DFT results

Sn single atom on defective free-standing 1H-MoSe₂ monolayer with a four-atom vacancy (1 Mo + 3 neighbouring Se) cut from the upper side / rev-vdW-DF2 on r2SCAN+rVV10 geometries (remark: not checked against measurements; the top is a crossing of two electronic states; assumes that the spin changes freely; leaving the opening costs more) / barrier to pass through the sheet from where it lands (from above): 0.41 eV / barrier to pass through the sheet from where it lands (from below): 0.57 eV
aqueous cleavage of the Si-B bond of SiH2(OH)-BH3⁻ (a cluster model of boron-doped silicon) by HF2⁻, with 3 extra water molecules treated explicitly, 1 mol L⁻¹ etchant, direct pathway involving no adduct / DLPNO-CCSD(T)/CBS//B3LYP-D4 plus ωB97M-V/SMD solvation (remark: this method missed its lab check; continuum solvation is poor at so high a charge) / Gibbs energy of the reactant complex relative to the separated reactants (25 °C): 26.1 kJ/mol / Gibbs energy of the first transition state relative to the separated reactants (H transfer, 25 °C): 122.1 kJ/mol / Gibbs energy of the intermediate relative to the separated reactants (with the bond whole, 25 °C): 55.4 kJ/mol / Gibbs energy of the second transition state relative to the separated reactants (Si-F forms and Si-B breaks, 25 °C): 61.6 kJ/mol / Gibbs energy of the product complex relative to the separated reactants (25 °C): -94.9 kJ/mol
Al(111) surface, no adsorbates or surface termination groups, reaction Ru(dmbd)(CO)3 → Ru(dmbd)(CO)2* + CO* (dissociative adsorption; dmbd = 2,3-dimethylbutadiene), slab model with a 1.10 nm² lateral cell / transition-state theory on r2SCAN+rVV10 (remark: this method missed its lab check on barriers; a higher saddle may lie on the way) / log10 of the rate constant of crossing the barrier in s⁻¹ (from the adsorbed state, 100 °C): 6.2 / log10 of the rate constant of crossing the barrier in s⁻¹ (from the adsorbed state, 200 °C): 7.7 / log10 of the rate constant of crossing the barrier in s⁻¹ (from the adsorbed state, 300 °C): 8.6 / log10 of the rate constant of crossing the barrier in s⁻¹ (from the adsorbed state, 400 °C): 9.3
4H-silicon carbide, Tiᵢ center, 4H polytype, charge +3, spin 1/2, about Cs symmetry, nucleus: C with 4 Si at 1.77 to 1.90 Å, 3.96 Å from the atom with the most spin / DD-PBE0 on HSE06 geometries / isotropic ¹³C hyperfine coupling a: 5.79 MHz / axial ¹³C hyperfine coupling b (A∥ = a + 2b): 0.91 MHz / net spin on the atom (in its Voronoi cell): 0.005 electrons
β-ZrF4(100), ligand transfer F* + GeCl4 → Cl* + GeFCl3, which hands Cl to a top Zr atom (originally bonded to 6 F), 1.54 nm² cell / r2SCAN+rVV10 / zero-point correction to the activation barrier (from the adsorbed state): 0.00 eV / zero-point correction to the transition-state energy (relative to the separated reactants): 0.03 eV / zero-point correction to the adsorption energy before reaction: 0.03 eV / zero-point correction to the reaction energy (from the separated reactants to the separated products): 0.00 eV
Ne–Cu pair (neutral atoms, isolated), head-on approach along the lowest potential curve found, at the stated c.m. energy / scalar-relativistic CCSD(T) (remark: not checked against measurements) / distance of closest approach (at 1 eV): 1.840 Å / distance of closest approach (at 3 eV): 1.548 Å / distance of closest approach (at 10 eV): 1.294 Å / distance of closest approach (at 30 eV): 1.074 Å / distance of closest approach (at 100 eV): 0.835 Å / distance of closest approach (at 300 eV): 0.610 Å
gas-phase ion-pair formation e⁻ + Mo(NtBu)Me → Mo(NtBu)⁺ + CH3⁻ + e⁻ / B2GP-PLYP-D3(BJ)//ωB97X-D3(BJ) (remark: not checked against measurements; spin-contaminated) / thermochemical threshold energy at 0 K: 8.88 eV
baddeleyite (zirconium dioxide), B_{O} center, 4e Wyckoff site with mixed coordination by zirconium (3) and oxygen (1), ⟨d⟩ = 2.21 Å over all neighbours / HSE (remark: a further charge may be stable) / highest stable charge: 5 e / lowest stable charge: -3 e
CaNiGa2 [Cmcm], r2SCAN structure, axes a < c < b / HSE / product ρλ of resistivity and mean free path (constant mean free path, along a): 12.2 ×10⁻¹⁶ Ω m² / product ρλ of resistivity and mean free path (constant mean free path, along b): 18.3 ×10⁻¹⁶ Ω m² / product ρλ of resistivity and mean free path (constant mean free path, along c): 10.1 ×10⁻¹⁶ Ω m² / product ρλ of resistivity and mean free path (constant mean free path, from the conductivity's mean over directions): 12.7 ×10⁻¹⁶ Ω m²
Nb(CH₃O)₃ on Si-terminated NbSi₂(10-12) / rev-vdW-DF2 / net Bader charge on the adsorbate: -0.29 e / work function change on adsorption (one adsorbate per 1.53 nm²): -0.95 eV / highest harmonic wavenumber of the adsorbate: 3027 cm-1
the gas-phase reaction NiI2 + SiH4 → NiHI + SiH3I / r2SCAN-D4//PBE0-D3(BJ) (remark: not checked against measurements) / reaction enthalpy at 298 K: 104.5 kJ/mol
tetragonal (P4mm) BaTiO₃(001) sandwiched between RuO₂-terminated SrRuO₃(001) electrodes under short-circuit conditions, 17 cation planes thick, ending in BaO, cubic perovskite SrRuO3 strained to fit the film, abrupt single-domain model, with Pb in place of all the outermost cations at its top interface, polarized away from the top interface, at the interface that the polarization points away from / r2SCAN+rVV10 (remark: not checked against measurements) / areal density of contacts from the film's Pb to the electrode's Sr: 6.4 per nm² / shortest length of contacts from the film's Pb to the electrode's Sr: 3.99 Å / mean length of contacts from the film's Pb to the electrode's Sr: 3.99 Å
4-formula-unit SrTiO₃ perovskite supercell with 1 Hf substituted for Ti, epitaxial (111) film, -2% in-plane biaxial strain, P1 symmetry / GGA-PBEsol (remark: not checked against measurements; for one orientation of the dopants) / strain energy relative to the stress-free cell: 48.0 meV per formula unit / mean in-plane stress (positive if tensile): -6.5 GPa
gaseous In(CF3)3⁻, doublet, anion of: tris(trifluoromethyl)indium / ωB97X-D3(BJ) / zero-point energy: 1.043 eV
aqueous conversion of [Ce(H3SiO4)(OH)(H2O)6]⁺ (square antiprismatic, doublet, ligand bound by 1 O, protonated at O ×3) to [Ce(H3SiO4)(OH)(H2O)4]⁺ (octahedral, doublet, ligand bound by 1 O, protonated at O ×3), balanced by liquid water; ligand, in any protonation state: silicate / PBE0-D3(BJ)/SMD//B3LYP-D4 with no outer waters (remark: not checked against measurements) / standard Gibbs energy change at 25 °C: 2.7 kJ/mol
ordered In₀.₁₂₅Al₀.₈₇₅N [Cm], Ta_{In} center, ordered alloy, elemental reference states for all atomic chemical potentials / HSE (remark: a hybrid suits this metal reservoir poorly; not checked against measurements) / formation energy with Fermi level in mid gap: -1.99 eV / most stable charge with Fermi level in mid gap: 2 e / formation energy with Fermi level at valence band top (charge +2): -6.54 eV / formation energy with Fermi level at valence band top (charge +1): -3.17 eV / formation energy with Fermi level at valence band top (charge 0): 0.97 eV
C diffusion toward the bulk at the Al-terminated RuAl(100) surface, C areal density 1.4 nm⁻², from the energetically preferred site in the top 2.15 Å to that 2.15–4.3 Å below the surface / RPBE on rescaled rev-vdW-DF2 geometries (remark: not checked against measurements) / overall barrier (without zero-point energy): 1.34 eV
InGaZnO₄ quenched into the amorphous state at 3 K ps⁻¹, O atom (bonded to 3 In and 1 Ga; 2.94 Å from the defect) at an O vacancy holding one H (charge +1; as H on metal; the missing O was bonded to 2 In and 1 Zn; nearest metals Zn at 1.8 Å, In at 2.1 Å, In at 2.1 Å, Ga at 3.3 Å and Zn at 3.5 Å) / LAK on r2SCAN geometries (remark: such values missed their lab check; a learned potential made the glass) / quadrupole coupling C_Q of ¹⁷O: -2.12 MHz
amorphous MoO3 with 4.1 OH per nm² (a model of molybdenum's native oxide), pyridine adsorbed, 1.46 nm² cell, gas at 10 Pa / transition-state theory on rev-vdW-DF2//r2SCAN+rVV10 (remark: not checked against measurements; one patch of a glass that a learned potential made) / log10 of the equilibrium fractional coverage by the intact molecule, ignoring reactions (250 °C): -6.0
Ru [P63/mmc] / r²SCAN / lattice constant a: 2.704 Å / lattice constant c: 4.260 Å
gas-phase reaction GaMe2(NMe2) → GaHMe2 + MeN=CH2 / CCSD(T)//PBE0-D3(BJ) (remark: not checked against measurements) / activation enthalpy at 298 K (one step): 165.6 kJ/mol
titanium trialuminide [I4/mmm], aluminum atoms randomly occupying titanium lattice sites, D0_22 phase, defects on 12% of Ti sites, or 3.1 per 100 total sites / r2SCAN on PBEsol geometries / rough share of the projected density of states at the Fermi level (on Ti): 84 % / rough share of the projected density of states at the Fermi level (on Al): 16 %
NiSi2, open step along [11-2] on the (111) surface, fluorite structure, unreconstructed, terrace ending in a whole Si-Ni-Si layer, one layer high, from the vicinal (132) surface with terraces 7.6 Å wide, lowest-energy edge termination in PBEsol at midway chemical potentials, whose least coordinated atom is Si with 5 neighbours, stoichiometric, mean over the Si atoms with 7 neighbours within 2.80 Å / GGA-PBEsol / outward displacement from the bulk site (normal to the vicinal surface): -0.03 Å / mean change in its bond lengths from the bulk: -0.7 %
amorphous indium gallium zinc oxide with an atomic ratio of In:Ga:Zn = 1:3:6, O atom (neighbours Ga at 1.85 Å (which has 4 O), Ga at 1.87 Å (4 O), Zn at 2.02 Å (5 O); 2.61 Å from the defect) at interstitial H (charge 0; as H on metal; nearest metals Zn at 1.8 Å, Ga at 2.8 Å, Zn at 2.9 Å, Zn at 3.0 Å and Zn at 3.2 Å) / r²SCAN (remark: a learned potential made the glass; the structure isn't a minimum in HSE06; this form is never the stable one in HSE06) / net s spin on the atom (in its PAW sphere): 0.003 electrons / net p spin on the atom (in its PAW sphere): 0.044 electrons